DFT results

Calculations on MgLaCuP2 (P3m1) with r²SCAN+SOC yield a mean electron effective mass of 0.53 m_e.
With DFT-LDA, we obtain for In2CdF4 (I4/mmm) a volume of 15.5 Å³/atom.
Calculations on CrCo2In Heusler alloy (on the lattice of TiCo2In) with GGA-PBEsol yield a net magnetic moment of 0.79 μB/atom. Experiment gives unstrained CrCo2In (L2_1, Fm-3m) a saturation moment per atom of 0.295 μB (5 K).
Calculations on B2AsSb (R3m) with GGA-PBEsol (remark: without LO-TO splitting) yield a highest zone-center phonon frequency of 679 cm-1.
With LAK, we obtain for GaAl4N2Sb3 (I-4m2) a density of states within about 0.2 eV of the Fermi level of 0.342 states/eV per atom.
Calculations on SrLu2S4 (Fd-3m) with MACE-MPA-0 (machine-learned potential) yield a lowest optical phonon at the zone centre (negative if imaginary) of 45.33 cm⁻¹.
With PET-OMAD-S+D3(BJ) (machine-learned potential), we obtain for PbBrI (R-3m) (-2% biaxial strain in the (0001) plane) an energy relative to the unstrained cell of 1.900 meV/atom and a mean in-plane stress, positive in tension of -0.460 GPa.
With MACE-MPA-0 (machine-learned potential), we obtain for LaAgZn2Al (Imm2) a shear modulus (Hill average) of 24.72 GPa, a Young's modulus (Hill average) of 66.05 GPa, a Poisson's ratio (Hill average) of 0.336, a longitudinal speed of sound in a polycrystal of 3.962 km/s, a transverse speed of sound in a polycrystal of 1.969 km/s and an elastic Debye temperature of 238.2 K.